First-principles data

GGA-PBEsol run on rhombohedral KYSSe in R3m, no. 160 finished: bulk modulus = 43 GPa
GGA-PBEsol run on NaVCl6 in R-3 finished: bulk modulus = 6 GPa
PET-OMAD-S (machine-learned potential) run on hexagonal Na₂Ba in P6₃/mmc, no. 194 finished: bulk modulus = 7 GPa
GGA-PBEsol run on YScAuAg in F-43m finished: bulk modulus = 94 GPa